Calculated properties

Crystal & Symmetry & Case & Functional & Result \\
\hline
Fe2CoNiGe8 & Immm & (010) biaxial strain, ε = +0.8% & AM05 & electronic density of states near the Fermi level (within about 0.4 eV) 0.407 states/eV per atom; electron spin polarization in an energy window around E_F 17.67 %; largest local spin magnetic moment μ_spin 0.637 μ_B \\
WCo2 & C2/m & under 12 GPa & r²SCAN & first-shell W bond distance (max.) 2.745 Å; volume strain ε_V -3.601 % \\